## MnSiB₂O₆ [R3̄]
r²SCAN+U results
highest phonon frequency: 1427 cm-1
highest longitudinal phonon frequency at gamma: 1427 cm-1
mean phonon frequency: 594 cm-1
Debye temperature of the mean phonon frequency: 1139 K
widest phonon gap: 244 cm-1
zero point energy: 110.4 meV/atom

## MnCoTeO₆ [P4₂nm]
r²SCAN+U results
remark: may be too low, without LO-TO splitting
highest phonon frequency: 755 cm-1